DFT results

* FeCoNi2 (Pmm2): DFT-LDA volume 10.2 Å³ per atom
* ScYAl2O6 (P-3m1), -3% biaxial strain in the (0001) plane, other dimensions held: DFT (PBE) hole mass (harmonic mean over directions) 1.171 m_e, energy relative to the unstrained cell 28.16 meV/atom, mean in-plane stress, positive in tension -13.90 GPa
* Pb2HfSnO6 (Pmm2): TPSS mean electron effective mass 0.42 electron masses
* HfSi2O6 (C2): DFT (PBEsol) hole mass (harmonic mean over directions) 3.711 m_e
* Fe2Co3Pt3 (P-4m2): PET-OMat-S (machine-learned potential) volume 12.7 Å³ per atom
* CrCo2Al (Fm-3m), +1.5% biaxial strain in the (111) plane: DFT (PBE) net magnetic moment 0.75 μB per atom [experimental value: unstrained CrCo2Al (Fm-3m): saturation moment per atom = 0.388 μB (ground state)]
* In3GaPSb3 (Pmm2), +2.25% biaxial strain in the (001) plane: DFT (PBEsol) (remark: without LO-TO splitting) highest zone-center phonon frequency 267 cm⁻¹
* AlGe2TaO6 (Fm-3m), at 6 GPa: DFT (PBEsol) calculated smallest direct gap 1.970 eV
* Hg2SO4 (P2/c), -2% biaxial strain in the (001) plane: vdW-DF2 hole mass (harmonic mean over directions) 0.464 m_e, energy relative to the unstrained cell 2.471 meV/atom, mean in-plane stress, positive in tension -1.004 GPa
* antifluorite Li2Te (Fm-3m): DFT (PBE) (remark: without LO-TO splitting) highest zone-center phonon frequency 295 cm⁻¹
* MgLaYO4 (I4mm): DFT (PBE) (remark: doubtful) hole mass (harmonic mean over directions) 1.605 m_e
* GaIn2AlO6 (R3): SevenNet-l3i5 (machine-learned potential) elastic constant C44 70.18 GPa, Poisson's ratio (Hill average) 0.313, longitudinal speed of sound in a polycrystal 6.730 km/s, transverse speed of sound in a polycrystal 3.514 km/s, elastic Debye temperature 522.9 K
* CdZnSnGeO6 (R3): DFT (PBEsol) calculated smallest direct gap 1.603 eV
* Ge5SiN8 (I-4): MACE-MPA-0+D3(BJ) (machine-learned potential) bulk modulus 196 GPa
* rock-salt AgBr (Fm-3m), -0.5% biaxial strain in the (111) plane: AM05 lowest optical phonon at the zone centre (negative if imaginary) 83.48 cm⁻¹
* Ruddlesden–Popper Sr3Ru2O7 (I4/mmm): DFT (PBEsol) lattice constant a 3.902 Å, lattice constant c 20.30 Å, density 6.200 g/cm³, mean distance to the nearest neighbour 2.107 Å, shortest distance from Ru to its first shell of neighbours 1.951 Å, longest distance from Ru to its first shell of neighbours 1.995 Å [experimental value: a = 3.89, c = 20.732 Å (body-centred tetragonal, n=2 Ruddlesden-Popper, single crystal)]